rev-vdW-DF2 predicts that InCl3 on Ru(0001) precovered with 0.25 ML O in hcp sites, (2×2) cell (0.99 intact molecules per nm²) (remark: partly dissociated, with a bond stretched by over 18%; at best metastable, as a reacted form is lower in r2SCAN+rVV10) has a shortest bond from adsorbate In to surface Ru of 2.72 Å.

r²SCAN+rVV10 gives InCl3 adsorbed on a bare RuAl(110) slab (coverage 1.00 per nm², reacted: split into InCl (on Ru) and 2 × Cl (on Al and Ru), 2 In-Cl bonds opened) a shortest bond from adsorbate In to surface Ru of 2.59 Å, a shortest bond from adsorbate Cl to surface Ru of 2.45 Å and a shortest bond from adsorbate Cl to surface Al of 2.42 Å.